Simulation summary

Within r²SCAN, Y3Sc intermetallic in No. 63 is found to have a site moments (Sc) of 0.62 μB.

Within r²SCAN, lanthanum iridium gold germanide (La2Ir4AuGe3) in No. 115 is found to have a states at the Fermi level of 0.48 per eV per atom.